Simulation summary

Zr [P63/mmc], Sb migration by the vacancy mechanism, on Zr's site, paired with a vacancy of Zr by r²SCAN → magnetic moment of Sb in the lowest-energy state 0 μ_B, ground-state relaxation volume -15.0 Å³, minimum Sb-Zr distance in the ground state 3.10 Å